thermal ALD of Rh on Rh(100) from Rh(hfac)(CO)2, then H2, doses: 10 Pa for 2 s then 100 Pa for 10 s, with 5 s purges, hfac: hexafluoroacetylacetonate by a mean-field microkinetic model on r²SCAN+rVV10//rev-vdW-DF2 (worse than guessing on published processes) (remark: this model missed its lab check; the model has no sink for the precursor's carbon, so any that stays limits growth; no growth of Rh; that may be false, as this functional puts deposition too far uphill; not yet steady) => net Rh loading per cycle at T = 100 °C 0.00 atoms/nm²